{"formula": "amorphous oxide with a metal composition of In:Ga:Zn = 2:1:3", "case": "O atom (of a hydroxyl; neighbours Zn at 2.02 Å (which has 5 O), In at 2.17 Å (6 O), Zn at 2.18 Å (5 O); H at 0.981 Å; 0.98 Å from the defect) at interstitial H (charge +1; as a hydroxyl; nearest metals Zn at 2.4 Å, Ga at 2.4 Å, In at 2.4 Å, Zn at 2.6 Å and In at 2.7 Å)", "xc": "DFT (r2SCAN)", "remark": "not checked against measurements; a learned potential made the glass; includes a lasting rearrangement of the glass; without the cell's charged background, about 0.2 eV higher per unit of positive charge; with the core hole its sign may differ", "initial-state O 1s core-level binding energy shift relative to the O average in the defect-free film [eV]": 0.60, "O 1s binding energy shift in the initial-state approximation, relative to the same atom without the defect [eV]": 0.94}
{"formula": "amorphous Ga-Zn oxide (Ga:Zn = 2:1)", "case": "O atom (bonded to 2 Ga and 1 Zn; 2.83 Å from the defect) at an O vacancy holding one H (charge +1; as H on metal; the missing O was bonded to 2 Ga and 1 Zn; nearest metals Ga at 1.6 Å, Zn at 2.4 Å, Ga at 2.4 Å, Ga at 3.1 Å and Ga at 3.1 Å)", "xc": "DFT (r2SCAN)", "remark": "not checked against measurements; a learned potential made the glass; without the cell's charged background, about 0.2 eV higher per unit of positive charge; with the core hole its sign may differ", "initial-state O 1s core-level binding energy shift relative to the O average in the defect-free film [eV]": 0.50, "O 1s binding energy shift in the initial-state approximation, relative to the same atom without the defect [eV]": 0.15}
{"formula": "amorphous oxide with a metal composition of In:Ga:Zn = 5:1:3", "case": "O atom (bonded to 2 In, 1 Ga and 1 Zn; to 2 In and 2 Zn without the defect; 2.61 Å from the defect) at an O vacancy holding one H (charge -1; as H on metal; the missing O was bonded to 2 In and 2 Zn; nearest metals In at 1.6 Å, In at 2.0 Å, Zn at 2.1 Å, Zn at 3.2 Å and Zn at 3.5 Å)", "xc": "DFT (r2SCAN)", "remark": "not checked against measurements; a learned potential made the glass; metals trap two of the electrons, and in HSE06 such forms are almost never as stable as charge +1; without the cell's charged background, about 0.2 eV higher per unit of positive charge; with the core hole its sign may differ", "initial-state O 1s core-level binding energy shift relative to the O average in the defect-free film [eV]": 0.18, "O 1s binding energy shift in the initial-state approximation, relative to the same atom without the defect [eV]": 0.26}
{"formula": "amorphous In-Ga-Zn oxide (In:Ga:Zn = 10:1:1)", "case": "O atom (bonded to 4 In; 3.35 Å from the defect) at an O vacancy (charge +2; the missing O was bonded to 4 In; nearest metals In at 2.1 Å, In at 2.2 Å, In at 2.5 Å, In at 2.7 Å and In at 3.0 Å)", "xc": "DFT (r2SCAN)", "remark": "not checked against measurements; a learned potential made the glass; includes a lasting rearrangement of the glass; without the cell's charged background, about 0.2 eV higher per unit of positive charge; with the core hole its sign may differ", "initial-state O 1s core-level binding energy shift relative to the O average in the defect-free film [eV]": 0.82, "O 1s binding energy shift in the initial-state approximation, relative to the same atom without the defect [eV]": 0.32}
{"formula": "amorphous In-Zn oxide (In:Zn = 1:5)", "case": "O atom (bonded to 2 In and 2 Zn; 3.24 Å from the defect) at an O vacancy (charge +2; the missing O was bonded to 1 In and 3 Zn; nearest metals Zn at 2.4 Å, Zn at 2.5 Å, Zn at 2.7 Å, Zn at 3.1 Å and In at 3.1 Å)", "xc": "DFT (r2SCAN)", "remark": "not checked against measurements; a learned potential made the glass; includes a lasting rearrangement of the glass; without the cell's charged background, about 0.2 eV higher per unit of positive charge; with the core hole its sign may differ", "initial-state O 1s core-level binding energy shift relative to the O average in the defect-free film [eV]": 0.28, "O 1s binding energy shift in the initial-state approximation, relative to the same atom without the defect [eV]": -0.01}
{"formula": "amorphous In-Zn-O with In:Zn = 1:2", "case": "O atom (bonded to 1 In and 3 Zn; 3.23 Å from the defect) at an O vacancy (charge 0; the missing O was bonded to 3 In and 2 Zn; nearest metals Zn at 1.6 Å, In at 1.9 Å, In at 2.4 Å, Zn at 2.4 Å and In at 2.7 Å)", "xc": "DFT (r2SCAN)", "remark": "not checked against measurements; a learned potential made the glass; includes a lasting rearrangement of the glass; with the core hole its sign may differ", "initial-state O 1s core-level binding energy shift relative to the O average in the defect-free film [eV]": 0.23, "O 1s binding energy shift in the initial-state approximation, relative to the same atom without the defect [eV]": 0.00}
{"formula": "amorphous oxide with a metal composition of In:Ga:Zn = 3:2:1", "case": "O atom (bonded to 2 In and 1 Ga; 2.35 Å from the defect) at an O vacancy holding one H (charge -1; as H on metal; the missing O was bonded to 1 In and 2 Ga; nearest metals Ga at 1.8 Å, In at 2.4 Å, Ga at 2.8 Å, In at 3.4 Å and Ga at 3.5 Å)", "xc": "DFT (r2SCAN)", "remark": "not checked against measurements; a learned potential made the glass; it may ionize in a larger cell; metals trap two of the electrons, and in HSE06 such forms are almost never as stable as charge +1; without the cell's charged background, about 0.2 eV higher per unit of positive charge; with the core hole its sign may differ", "initial-state O 1s core-level binding energy shift relative to the O average in the defect-free film [eV]": -0.26, "O 1s binding energy shift in the initial-state approximation, relative to the same atom without the defect [eV]": -0.35}
{"formula": "amorphous oxide with a metal composition of In:Ga:Zn = 1:3:6", "case": "O atom (bonded to 1 In and 2 Zn; 3.44 Å from the defect) at interstitial H (charge -1; as a hydroxyl; nearest metals Ga at 2.3 Å, Zn at 2.3 Å, Zn at 2.6 Å, Zn at 2.7 Å and Zn at 2.8 Å)", "xc": "DFT (r2SCAN)", "remark": "not checked against measurements; a learned potential made the glass; metals trap two of the electrons, and in HSE06 such forms are almost never as stable as charge +1; without the cell's charged background, about 0.2 eV higher per unit of positive charge; with the core hole its sign may differ", "initial-state O 1s core-level binding energy shift relative to the O average in the defect-free film [eV]": -0.54, "O 1s binding energy shift in the initial-state approximation, relative to the same atom without the defect [eV]": -0.32}